DFT results

With r²SCAN, we obtain for Ti2CoPt (space group P4/mmm) a Ti 3d PDOS at EF (states/eV/Ti atom) of 0.86, a Co 3d PDOS at EF (states/eV/Co atom) of 0.26 and a Pt 5d PDOS at EF (states/eV/Pt atom) of 0.15.
With r²SCAN, we obtain for Ti2Ir3Zn2 (space group C2/m) a Ti 3d PDOS at EF (states/eV/Ti atom) of 0.56, an Ir 5d PDOS at EF (states/eV/Ir atom) of 0.35 and a Zn 3d PDOS at EF (states/eV/Zn atom) of 0.016.
Calculations on NbIr3In2 (space group P4/mmm) with r²SCAN yield a Nb 4d PDOS at EF (states/eV/Nb atom) of 1.21, an Ir 5d PDOS at EF (states/eV/Ir atom) of 0.42, an In 5s PDOS at EF (states/eV/In atom) of 0.033 and an In 5p PDOS at EF (states/eV/In atom) of 0.13.
With r²SCAN, we obtain for HfNi15Sb4 (space group P4/mmm) a Hf 5d PDOS at EF (states/eV/Hf atom) of 0.24, a Ni 3d PDOS at EF (states/eV/Ni atom) of 0.78, a Sb 5s PDOS at EF (states/eV/Sb atom) of 0.019 and a Sb 5p PDOS at EF (states/eV/Sb atom) of 0.58.
With r²SCAN, we obtain for LaRhPtIn (space group P-3m1) a La 5d PDOS at EF (states/eV/La atom) of 0.62, a La 4f PDOS at EF (states/eV/La atom) of 0.053, a Rh 4d PDOS at EF (states/eV/Rh atom) of 0.42, a Pt 5d PDOS at EF (states/eV/Pt atom) of 0.17, an In 5s PDOS at EF (states/eV/In atom) of 0.052 and an In 5p PDOS at EF (states/eV/In atom) of 0.46.
With r²SCAN, we obtain for CaLa6Zn5 (space group Cmmm) a Ca 3d PDOS at EF (states/eV/Ca atom) of 0.44, a La 5d PDOS at EF (states/eV/La atom) of 1.19, a La 4f PDOS at EF (states/eV/La atom) of 0.12 and a Zn 3d PDOS at EF (states/eV/Zn atom) of 0.015.
With r²SCAN, we obtain for Fe2Al (space group I4/mmm) a Fe 3d PDOS at EF (states/eV/Fe atom) of 0.42 and an Al 3p PDOS at EF (states/eV/Al atom) of 0.20.
With r²SCAN, we obtain for Zr4N5 (space group C2/m) a Zr 4d PDOS at EF (states/eV/Zr atom) of 0.39 and a N 2p PDOS at EF (states/eV/N atom) of 0.074.
Calculations on Ti3NiPd3As4 (space group Pm) with r²SCAN yield a Ti 3d PDOS at EF (states/eV/Ti atom) of 0.36, a Ni 3d PDOS at EF (states/eV/Ni atom) of 0.14, a Pd 4d PDOS at EF (states/eV/Pd atom) of 0.085, an As 4s PDOS at EF (states/eV/As atom) of 0.003 and an As 4p PDOS at EF (states/eV/As atom) of 0.071.
With r²SCAN, we obtain for CeZnIn (space group P63/mmc) a Ce 5d PDOS at EF (states/eV/Ce atom) of 0.53, a Ce 4f PDOS at EF (states/eV/Ce atom) of 0.24, a Zn 3d PDOS at EF (states/eV/Zn atom) of 0.008, an In 5s PDOS at EF (states/eV/In atom) of 0.004 and an In 5p PDOS at EF (states/eV/In atom) of 0.29.
Calculations on TiNb3Mo4 (space group Pmmm) with r²SCAN yield a Ti 3d PDOS at EF (states/eV/Ti atom) of 1.11, a Nb 4d PDOS at EF (states/eV/Nb atom) of 0.46 and a Mo 4d PDOS at EF (states/eV/Mo atom) of 0.88.
Calculations on Hf5Sn4 (space group P63/mcm) with r²SCAN yield a Hf 5d PDOS at EF (states/eV/Hf atom) of 0.60, a Sn 5s PDOS at EF (states/eV/Sn atom) of 0.011 and a Sn 5p PDOS at EF (states/eV/Sn atom) of 0.12.
Calculations on HfMnB4 (space group Pbam) with r²SCAN yield a Hf 5d PDOS at EF (states/eV/Hf atom) of 0.25, a Mn 3d PDOS at EF (states/eV/Mn atom) of 0.78 and a B 2p PDOS at EF (states/eV/B atom) of 0.072.
With r²SCAN+rVV10, we obtain for Ta4Pd3Te16 (space group C2/m) a Pd 4d PDOS at EF (states/eV/Pd atom) of 0.41, a Ta 5d PDOS at EF (states/eV/Ta atom) of 0.38, a Te 5s PDOS at EF (states/eV/Te atom) of 0.016 and a Te 5p PDOS at EF (states/eV/Te atom) of 0.33.
With r²SCAN, we obtain for Mg16IrAl12 (space group R3m) an Ir 5d PDOS at EF (states/eV/Ir atom) of 0.42 and an Al 3p PDOS at EF (states/eV/Al atom) of 0.29.
Calculations on Hf2TiTaN (space group P4/mmm) with r²SCAN yield a Hf 5d PDOS at EF (states/eV/Hf atom) of 0.45, a Ti 3d PDOS at EF (states/eV/Ti atom) of 0.59, a Ta 5d PDOS at EF (states/eV/Ta atom) of 0.80 and a N 2p PDOS at EF (states/eV/N atom) of 0.022.
Calculations on Y5NiRu4 (space group P4/mmm) with r²SCAN yield an Y 4d PDOS at EF (states/eV/Y atom) of 0.33, a Ni 3d PDOS at EF (states/eV/Ni atom) of 0.24 and a Ru 4d PDOS at EF (states/eV/Ru atom) of 0.44.
With r²SCAN, we obtain for ScTi2Pd8 (space group C2/m) a Sc 3d PDOS at EF (states/eV/Sc atom) of 0.53, a Ti 3d PDOS at EF (states/eV/Ti atom) of 1.15 and a Pd 4d PDOS at EF (states/eV/Pd atom) of 0.21.
Calculations on Co5In (space group Cmmm) with r²SCAN yield a Co 3d PDOS at EF (states/eV/Co atom) of 0.89, an In 5s PDOS at EF (states/eV/In atom) of 0.044 and an In 5p PDOS at EF (states/eV/In atom) of 0.24.
With r²SCAN, we obtain for Mg5In4Sn (space group P4/mmm) an In 5s PDOS at EF (states/eV/In atom) of 0.085, an In 5p PDOS at EF (states/eV/In atom) of 0.39, a Sn 5s PDOS at EF (states/eV/Sn atom) of 0.075 and a Sn 5p PDOS at EF (states/eV/Sn atom) of 0.45.
Calculations on V3AlH3 (space group Pm-3n) with r²SCAN yield a V 3d PDOS at EF (states/eV/V atom) of 0.71, an Al 3p PDOS at EF (states/eV/Al atom) of 0.086 and a H 1s PDOS at EF (states/eV/H atom) of 0.006.
With r²SCAN, we obtain for Ti6Ru5Ir (space group Immm) a Ti 3d PDOS at EF (states/eV/Ti atom) of 0.31, a Ru 4d PDOS at EF (states/eV/Ru atom) of 0.11 and an Ir 5d PDOS at EF (states/eV/Ir atom) of 0.12.
Calculations on NiZn2Al (space group P63/mmc) with r²SCAN yield a Ni 3d PDOS at EF (states/eV/Ni atom) of 0.23, a Zn 3d PDOS at EF (states/eV/Zn atom) of 0.010 and an Al 3p PDOS at EF (states/eV/Al atom) of 0.36.
With r²SCAN, we obtain for Rh2Te3 (space group R-3c) a Rh 4d PDOS at EF (states/eV/Rh atom) of 0.34, a Te 5s PDOS at EF (states/eV/Te atom) of 0.039 and a Te 5p PDOS at EF (states/eV/Te atom) of 0.22.